| Compound | Space group | System | Functional | Remark | EA [eV] |
|---|---|---|---|---|---|
| Ba1 C2 Ca2 F2 O6(100) surface | Cmcm | a half layer of BaF2 termination above CaO, from the bulk band edges | HSE06 hybrid DFT | - | -0.10 |
| Cd1 Se2 Zn1(10-12) surface | P3m1 | a half layer of Se termination above CdSe, from the bulk band edges | r²SCAN+rVV10 | - | 4.94 |
| Ba1 O5 Pt1 Sm2(100) surface | P4/mbm | Sm termination above 2 O, from the bulk band edges | HSE06 hybrid DFT | 4f levels left out | 0.33 |
| Cr1 O4 Sr1(011) surface | P2_1/c | O termination above O and Sr, from the bulk band edges | r2SCAN meta-GGA | - | 4.42 |
| Cs2 F6 Tc1(01-11) surface | P-3m1 | 2 F termination above F, from the bulk band edges | r2SCAN meta-GGA | - | 3.46 |
| Cs1 O4 Re1(011) surface | Pnma | a half layer of O termination above Re, a half layer of O and O, from the bulk band edges | HSE06 hybrid DFT | - | 3.66 |
| monoclinic ErO(OH) | - | (001) slab, O termination above H, from the bulk band edges | HSE06 hybrid DFT | 4f levels left out | -0.20 |
| BaMnPF | P4/nmm | (101) surface, ending in P over MnF, from the bulk band edges | HSE06 hybrid DFT | - | 2.68 |
| Cu2HgSiSe4 | Pmn21 | (110) surface, ending in HgSe over CuSe, from the bulk band edges | r2SCAN meta-GGA | - | 4.49 |
| As1 Li1 O3(110) surface | C2/c | O termination above Li, from the bulk band edges | r2SCAN meta-GGA | - | 4.48 |
| Mg1 O3 V1(010) surface | Cmcm | O termination above MgV, from the bulk band edges | r²SCAN+U | - | 3.71 |
| quadruple perovskite SrCu3Sn4O12(110) surface | - | 2 O termination above O, from the bulk band edges | HSE06 hybrid DFT | - | 4.32 |
| MgAgAs-type ErPtSb(311) surface | - | Pt termination above Sb, from the bulk band edges | HSE06 hybrid DFT | 4f levels left out | 3.78 |
| Ba1 K1 O4 P1(001) surface | Pnma | Ba termination above 2 O, from the bulk band edges | HSE06 hybrid DFT | - | -1.44 |
| P3 Sb1 Sn2 Zn2(001) surface | C2 | a half layer of Sb termination above Zn, from the bulk band edges | r²SCAN+rVV10 | - | 3.83 |
| thenardite-type Ag2SO4(111) surface | - | Ag termination above O, from the bulk band edges | HSE06 hybrid DFT | - | 3.55 |
| As1 K1 O3(011) surface | P2_12_12_1 | KO termination above KO and O, from the bulk band edges | HSE06 hybrid DFT | - | 1.96 |
| Ag1 Bi1 K2(110) surface | Cmcm | K termination above Bi, from the bulk band edges | HSE06 hybrid DFT | - | 1.45 |
| Bi2 Mo1 O6(110) surface | Pca2_1 | O termination above BiO2, from the bulk band edges | r2SCAN meta-GGA | - | 4.07 |
| Cd3SeS2 | Fdd2 | (132) surface, ending in Cd3SeS2 over Cd3SeS2, from the bulk band edges | r²SCAN+rVV10 | - | 4.87 |
| Ca2Al2SiO7 | P21 | (100) surface, ending in half a plane of Ca over Ca, from the bulk band edges | r2SCAN meta-GGA | - | -1.37 |
| Ge2 Na4 Se5(001) surface | P-1 | a half layer of Na termination above Se, from the bulk band edges | HSE06 hybrid DFT | - | 2.40 |
| O3 S1 Zn4(001) surface | I-42m | a half layer of Zn termination above OS, from the bulk band edges | r2SCAN meta-GGA | - | 4.36 |
| Cd4 Mg1 S5(210) surface | I-4 | Cd4 Mg1 S5 termination above Cd4 Mg1 S5, from the bulk band edges | HSE06 hybrid DFT | - | 4.14 |